Calculated properties

## ScZrInGa (P4mm)
SevenNet-l3i5 (machine-learned potential) results
remark: doubtful: it relaxed to a cell whose proportions differ from the given one's by over 8%
bulk modulus: 84 GPa